DFT results

added lithium atom in amorphous SiOₓ at x = 1.75, charge state +1, EF at midgap, averaged over the lowest-energy site of each cell by r2SCAN (remark: not checked against measurements; the glass is a bond-switching model) => solution energy relative to bulk Li -1.03 eV, insertion energy relative to an isolated Li atom -2.61 eV